{"compound": "GaN", "system": "In_Ga–Fe_Ga complex, net spin 4 μB at charge +1 and 5 μB at charge 0", "method": "HISS", "remark": "such values missed their lab check", "effective phonon frequency ħΩ for charge state +1 in the +1/0 configuration coordinate diagram [meV]": 42, "E(q = 0, R_eq of q = +1) − E(q = 0, R_eq of q = 0) [eV]": 0.48, "Huang–Rhys factor for lattice relaxation after the charge-state change +1 → 0, evaluated in charge state 0": 8.5, "effective phonon frequency ħΩ for charge state 0 in the +1/0 configuration coordinate diagram [meV]": 49, "PL FWHM (0 K, electron capture, initial charge +1) [eV]": 0.42}
{"compound": "diamond-cubic Ge", "space_group": "Fd-3m", "system": "vacancy of Ge next to interstitial Li, net spin 2 μB at charge -1 and 1 μB at charge -2", "method": "HISS", "remark": "the spin is unsure; such values missed their lab check", "effective phonon frequency ħΩ for charge state -1 in the -1/-2 configuration coordinate diagram [meV]": 12, "E(q = -2, R_eq of q = -1) − E(q = -2, R_eq of q = -2) [eV]": 0.28, "Huang–Rhys factor for lattice relaxation after the charge-state change -1 → -2, evaluated in charge state -2": 18, "effective phonon frequency ħΩ for charge state -2 in the -1/-2 configuration coordinate diagram [meV]": 15, "PL FWHM (0 K, electron capture, initial charge -1) [eV]": 0.14}
{"compound": "Si2N2O", "space_group": "Cmc2_1", "system": "B_Si defect, net spin 2 μB at charge +1 and 1 μB at charge 0", "method": "HSE06", "remark": "such values missed their lab check", "effective phonon frequency ħΩ for charge state +1 in the +1/0 configuration coordinate diagram [meV]": 64, "E(q = 0, R_eq of q = +1) − E(q = 0, R_eq of q = 0) [eV]": 0.91, "Huang–Rhys factor for lattice relaxation after the charge-state change +1 → 0, evaluated in charge state 0": 11, "effective phonon frequency ħΩ for charge state 0 in the +1/0 configuration coordinate diagram [meV]": 74}
{"compound": "m-HfO2", "system": "Lu_Hf–F_O complex, on the O site with 3 Hf neighbours at a mean 2.08 Å, net spin 1 μB at charge +1 and 0 μB at charge 0", "method": "DD-r²SCAN", "remark": "such values missed their lab check", "effective phonon frequency ħΩ for charge state +1 in the +1/0 configuration coordinate diagram [meV]": 26, "E(q = 0, R_eq of q = +1) − E(q = 0, R_eq of q = 0) [eV]": 1.40, "Huang–Rhys factor for lattice relaxation after the charge-state change +1 → 0, evaluated in charge state 0": 43, "effective phonon frequency ħΩ for charge state 0 in the +1/0 configuration coordinate diagram [meV]": 28, "PL FWHM (0 K, electron capture, initial charge +1) [eV]": 0.55}
{"compound": "ZnSe", "system": "V_Zn defect, net spin 0 μB at charge 0 and 1 μB at charge -1, in a metastable form at charge -1", "method": "DD-r²SCAN", "remark": "one vibration describes it poorly; such values missed their lab check", "effective phonon frequency ħΩ for charge state 0 in the 0/-1 configuration coordinate diagram [meV]": 25, "Huang–Rhys factor for lattice relaxation after the charge-state change 0 → -1, evaluated in charge state -1": 99, "effective phonon frequency ħΩ for charge state -1 in the 0/-1 configuration coordinate diagram [meV]": 21}
{"compound": "A-La2O3", "system": "Sr_La defect, net spin 2 μB at charge +1 and 1 μB at charge 0", "method": "HSE06", "remark": "the same atoms are lower as another defect; such values missed their lab check", "effective phonon frequency ħΩ for charge state +1 in the +1/0 configuration coordinate diagram [meV]": 20, "E(q = 0, R_eq of q = +1) − E(q = 0, R_eq of q = 0) [eV]": 1.09, "Huang–Rhys factor for lattice relaxation after the charge-state change +1 → 0, evaluated in charge state 0": 41, "effective phonon frequency ħΩ for charge state 0 in the +1/0 configuration coordinate diagram [meV]": 21, "PL FWHM (0 K, electron capture, initial charge +1) [eV]": 0.43}
{"compound": "cubic Sc2O3", "space_group": "Ia-3", "system": "Al_Sc defect, on the Sc site with 6 O neighbours at a mean 2.12 Å, net spin 1 μB at charge +1 and 0 μB at charge 0, in a metastable form at charge 0", "method": "r²SCAN", "remark": "such values missed their lab check", "effective phonon frequency ħΩ for charge state +1 in the +1/0 configuration coordinate diagram [meV]": 32, "E(q = 0, R_eq of q = +1) − E(q = 0, R_eq of q = 0) [eV]": 1.12, "Huang–Rhys factor for lattice relaxation after the charge-state change +1 → 0, evaluated in charge state 0": 26, "effective phonon frequency ħΩ for charge state 0 in the +1/0 configuration coordinate diagram [meV]": 37, "PL FWHM (0 K, electron capture, initial charge +1) [eV]": 0.54}
{"compound": "AlN", "system": "V_Al–Mg_Al complex, net spin 2 μB at charge +2 and 1 μB at charge +1, in a metastable form at charge +1", "method": "HISS", "remark": "the same atoms are lower as another defect; one charge is never the lowest (negative U); such values missed their lab check", "effective phonon frequency ħΩ for charge state +2 in the +2/+1 configuration coordinate diagram [meV]": 65, "E(q = +1, R_eq of q = +2) − E(q = +1, R_eq of q = +1) [eV]": 0.89, "Huang–Rhys factor for lattice relaxation after the charge-state change +2 → +1, evaluated in charge state +1": 12, "effective phonon frequency ħΩ for charge state +1 in the +2/+1 configuration coordinate diagram [meV]": 69, "PL FWHM (0 K, electron capture, initial charge +2) [eV]": 0.61}
{"compound": "zinc-blende ZnS", "space_group": "F-43m", "system": "V_Zn defect, net spin 1 μB at charge +1 and 0 μB at charge 0", "method": "DD-r²SCAN", "remark": "such values missed their lab check", "effective phonon frequency ħΩ for charge state +1 in the +1/0 configuration coordinate diagram [meV]": 16, "E(q = 0, R_eq of q = +1) − E(q = 0, R_eq of q = 0) [eV]": 0.51, "Huang–Rhys factor for lattice relaxation after the charge-state change +1 → 0, evaluated in charge state 0": 27, "effective phonon frequency ħΩ for charge state 0 in the +1/0 configuration coordinate diagram [meV]": 17, "PL FWHM (0 K, electron capture, initial charge +1) [eV]": 0.26}
{"compound": "C", "space_group": "Fd-3m", "system": "Ti_C defect, net spin 1 μB at charge +1 and 0 μB at charge 0", "method": "r²SCAN", "remark": "one charge would lose its carrier to a band; such values missed their lab check", "effective phonon frequency ħΩ for charge state +1 in the +1/0 configuration coordinate diagram [meV]": 48, "E(q = 0, R_eq of q = +1) − E(q = 0, R_eq of q = 0) [eV]": 0.18, "Huang–Rhys factor for lattice relaxation after the charge-state change +1 → 0, evaluated in charge state 0": 3.0, "effective phonon frequency ħΩ for charge state 0 in the +1/0 configuration coordinate diagram [meV]": 59}
{"compound": "ordered Hf0.5Zr0.5O2", "space_group": "Pc", "system": "Sr_Hf defect, net spin 2 μB at charge +2 and 1 μB at charge +1", "method": "r²SCAN", "remark": "the same atoms are lower as another defect; such values missed their lab check", "effective phonon frequency ħΩ for charge state +2 in the +2/+1 configuration coordinate diagram [meV]": 24, "E(q = +1, R_eq of q = +2) − E(q = +1, R_eq of q = +1) [eV]": 1.05, "Huang–Rhys factor for lattice relaxation after the charge-state change +2 → +1, evaluated in charge state +1": 31, "effective phonon frequency ħΩ for charge state +1 in the +2/+1 configuration coordinate diagram [meV]": 28, "PL FWHM (0 K, electron capture, initial charge +2) [eV]": 0.42}
{"compound": "alpha-quartz SiO2", "system": "F_i–C_Si complex, net spin 0 μB at charge +1 and 1 μB at charge 0", "method": "r²SCAN", "remark": "the same atoms are lower as another defect; it has rearranged away from the named sites; one vibration describes it poorly; such values missed their lab check", "effective phonon frequency ħΩ for charge state +1 in the +1/0 configuration coordinate diagram [meV]": 40, "effective phonon frequency ħΩ for charge state 0 in the +1/0 configuration coordinate diagram [meV]": 45}
{"compound": "GaAs", "system": "Sn_As defect, net spin 1 μB at charge 0 and 0 μB at charge -1", "method": "HSE06", "remark": "such values missed their lab check", "effective phonon frequency ħΩ for charge state 0 in the 0/-1 configuration coordinate diagram [meV]": 15, "E(q = -1, R_eq of q = 0) − E(q = -1, R_eq of q = -1) [eV]": 0.16, "Huang–Rhys factor for lattice relaxation after the charge-state change 0 → -1, evaluated in charge state -1": 8.0, "effective phonon frequency ħΩ for charge state -1 in the 0/-1 configuration coordinate diagram [meV]": 19, "PL FWHM (0 K, electron capture, initial charge 0) [eV]": 0.15}
{"compound": "anatase TiO2", "system": "Mn_Ti defect, net spin 2 μB at charge +1 and 3 μB at charge 0", "method": "DD-r²SCAN", "remark": "the same atoms are lower as another defect; the spin is unsure; may be a broken-symmetry spin state; such values missed their lab check", "effective phonon frequency ħΩ for charge state +1 in the +1/0 configuration coordinate diagram [meV]": 38, "E(q = 0, R_eq of q = +1) − E(q = 0, R_eq of q = 0) [eV]": 1.37, "Huang–Rhys factor for lattice relaxation after the charge-state change +1 → 0, evaluated in charge state 0": 26, "effective phonon frequency ħΩ for charge state 0 in the +1/0 configuration coordinate diagram [meV]": 47, "PL FWHM (0 K, electron capture, initial charge +1) [eV]": 0.60}
{"compound": "monoclinic ZrO2", "space_group": "P21/c", "system": "Ba on Zr's site, net spin 2 μB at charge +2 and 1 μB at charge +1", "method": "DD-r²SCAN", "remark": "the same atoms are lower as another defect; such values missed their lab check", "effective phonon frequency ħΩ for charge state +2 in the +2/+1 configuration coordinate diagram [meV]": 32, "E(q = +1, R_eq of q = +2) − E(q = +1, R_eq of q = +1) [eV]": 1.49, "Huang–Rhys factor for lattice relaxation after the charge-state change +2 → +1, evaluated in charge state +1": 37, "effective phonon frequency ħΩ for charge state +1 in the +2/+1 configuration coordinate diagram [meV]": 37, "PL FWHM (0 K, electron capture, initial charge +2) [eV]": 0.61}
{"compound": "cubic Y2O3", "system": "Ca_Y defect, on the Y site with 6 O neighbours at a mean 2.28 Å, net spin 1 μB at charge 0 and 0 μB at charge -1", "method": "HSE06", "remark": "the same atoms are lower as another defect; such values missed their lab check", "effective phonon frequency ħΩ for charge state 0 in the 0/-1 configuration coordinate diagram [meV]": 29, "E(q = -1, R_eq of q = 0) − E(q = -1, R_eq of q = -1) [eV]": 1.26, "Huang–Rhys factor for lattice relaxation after the charge-state change 0 → -1, evaluated in charge state -1": 31, "effective phonon frequency ħΩ for charge state -1 in the 0/-1 configuration coordinate diagram [meV]": 35, "PL FWHM (0 K, electron capture, initial charge 0) [eV]": 0.56}
{"compound": "InGaZnO4", "space_group": "P2/m", "system": "Al on Ga's site next to interstitial F, with its cations ordered, net spin 2 μB at charge +1 and 1 μB at charge 0", "method": "DD-r²SCAN", "remark": "the same atoms are lower as another defect; such values missed their lab check", "effective phonon frequency ħΩ for charge state +1 in the +1/0 configuration coordinate diagram [meV]": 26, "E(q = 0, R_eq of q = +1) − E(q = 0, R_eq of q = 0) [eV]": 1.41, "Huang–Rhys factor for lattice relaxation after the charge-state change +1 → 0, evaluated in charge state 0": 44, "effective phonon frequency ħΩ for charge state 0 in the +1/0 configuration coordinate diagram [meV]": 28, "PL FWHM (0 K, electron capture, initial charge +1) [eV]": 0.52}